First-principles data

Task: estimate the PBE result for tetragonal Nb2 Ru1 V1 (P4/mmm, No. 123).
Answer: mass density 8.88 g/cm³, formation energy with respect to competing phases 15 meV/atom, cohesive energy 6.74 eV atom⁻¹ and electronic DOS g(E_F) 0.60 per eV per atom

Task: estimate the derived from perturbation theory for the dielectric response (r2SCAN) result for monoclinic C1 Ca1 I3 N1 S1 (P2_1, No. 4).
Answer: difference between the in-plane principal refractive indices 0.837

Q: What does PBEsol, for the best-conducting or the mean polarisation give for hexagonal Ca1 Hf2 N3 (P6_3/mmc, No. 194) (wavelength: 633, thickness: 10)?
A: The lowest plasmon resonance energy (max-conductivity or avg. polarization) is 1.81 eV.

Q: What does r²SCAN give for rhombohedral Bi1 In3 O6 (R3, No. 146)?
A: The m*_DOS,e is 0.77 m0, the lightest principal electron mass is 0.71 m0, the m*_e along the heaviest axis is 0.96 m0, the vertical energy gap from the conduction band edge to the next band up is 1.99 eV, the hole DOS mass is 8.24 m0 and the lowest hole effective mass in any crystal direction is 2.16 m0.